When a N substitutional on O in anatase titanium dioxide in I4₁/amd (net charge -1 e) is calculated with r2SCAN (remark: such values missed their lab check, which had only other elements), the initial-state Ti 2p core-level shift (CLS) in binding energy vs. pristine bulk, mean over 3 atoms 1.9 Å from the defect centre is -0.60 eV and the initial-state Ti 2p core-level shift (CLS) in binding energy vs. pristine bulk, mean over 2 atoms 4.3 Å from the defect centre is -0.15 eV.